Simulation summary

- Cr6CN (P-1): DFT-r2SCAN net magnetic moment μ 0.00 Bohr magnetons per atom
- Cr2IrN (R3m): DFT-r2SCAN plasma frequency 2.64 eV, Fermi velocity v_F (rms) 2.55 ×10⁵ m/s, figure of merit ρ_0λ 21.3 ×10⁻¹⁶ Ω m², minimum plasma energy ħω_p 1.44 eV, plasma frequency along the direction where it is highest 3.06 eV, ρλ product along the best axis 16.9 ×10⁻¹⁶ Ω m²
- AuLaO3 (Pbcm, no. 57): DFT-r2SCAN mean net atomic charge of La from Bader analysis 2.20 e, mean net atomic charge of Au from Bader analysis 1.11 e, mean net atomic charge of O from Bader analysis -1.10 e
- IrK3O4 (I4/mmm, no. 139): DFT-r2SCAN m(Ir) 0.66 μB, m(O) 0.22 μB
- Al5InSc6 (Immm, no. 71): DFT-r2SCAN stiffness coefficient c44 91.6 GPa, stiffness coefficient c55 11.5 GPa, stiffness coefficient c66 91.9 GPa
- Ba3BiAs4 (Immm): r2SCAN+rVV10 V/N 33.3 A^3/atom
- Pd2TbGe (Pnma, no. 62): DFT-r2SCAN real relative permittivity (n² − k²) at 633 nm 2.8, ε″(633 nm) 24
- MnBiSrSbO6 (Pc, no. 7): DFT-HSE06 computed direct band gap 3.74 eV, computed SOC-corrected band gap 3.23 eV
- Sc9ZrAl2 (P4/mmm): DFT-r2SCAN Neel temperature 187 K, MFA critical temperature T_c 275 K, T_CW 187 K
- SnRhLu (P-62m, no. 189): DFT-r2SCAN computed SOC-corrected band gap 0.00 eV
- Ti4Sc3 (P6_3/m, no. 176): DFT-r2SCAN mean net atomic charge of Sc from Bader analysis 0.85 e, mean net atomic charge of Ti from Bader analysis -0.64 e
- bixbyite-type thulium(III) sulfide: DFT-r2SCAN (remark: 4f levels left out) computed energy gap 2.64 eV; vs expt.: Tm2S3 (cubic): band gap = 2.43 eV
- Ga3La5Ca (P6_3/mcm, no. 193): DFT-r2SCAN shortest La–Ga distance 3.09 Å, NN Ca–Ca separation 3.48 Å, NN La–La separation 3.48 Å
- Zn15Mg2Ba2 (R-3m, no. 166): DFT-r2SCAN Fermi-level DOS projected onto Ba 5d orbitals (per eV per Ba atom) 0.98, Fermi-level DOS projected onto Zn 3d orbitals (per eV per Zn atom) 0.007
- Bi3GeS6 (Cmc2_1, no. 36): r2SCAN+rVV10 DOS at the Fermi level 0.42 per eV per atom
- ordered CoAs0.5P0.5 (Pmc2_1, no. 26): DFT-r2SCAN V/N 12.3 A^3/atom
- AlSrGe3 (I4mm, no. 107): DFT-r2SCAN real relative permittivity (n² − k²) at 633 nm 9.1, ε″(633 nm) 13
- Mn2CuO5 (Cc, no. 9): r2SCAN+U B_0 189 GPa
- BiAg3Br2Cl6 (C2/m, no. 12): r2SCAN+rVV10 formation energy per atom -0.72 eV/atom
- Ba2Pd5Si4 (Fmmm): DFT-r2SCAN volume-normalized absorption cross section of a small nanosphere in water (400–700 nm) 29 μm²/μm³, volume-normalized absorption cross section of a small nanosphere in water (700–1350 nm) 8.3 μm²/μm³
- WScO4 (Cmmm, no. 65): r2SCAN+U shifted to the HSE06 gap refractive index n_a at 589 nm 2.59, b-axis refractive index at 589 nm 2.25, n (E ∥ c, λ = 589 nm) 2.46
- Al2NiTm (Cmcm, no. 63): DFT-r2SCAN V/N 17.0 A^3/atom
- C12H16F6N2O4V2 (P-1, no. 2): r2SCAN+rVV10 shortest H–O distance 0.98 Å, shortest N–H distance 1.05 Å, shortest H–C distance 1.08 Å, NN C–C separation 1.35 Å, shortest H–F distance 1.60 Å, shortest V–O distance 1.60 Å
- MnMoNb6 (I4/mmm, no. 139): DFT-r2SCAN stiffness coefficient c11 223 GPa, stiffness coefficient c12 135 GPa, stiffness coefficient c13 118 GPa, stiffness coefficient c33 285 GPa, stiffness coefficient c44 44.8 GPa, stiffness coefficient c66 65.6 GPa